First-principles data

CsTe₃YZn (space group Cmcm) / DFT-r2SCAN / calculated band gap: 1.81 eV
I₃Li₂Rb (space group Imm2) / DFT-HSE06 / calculated band gap: 4.74 eV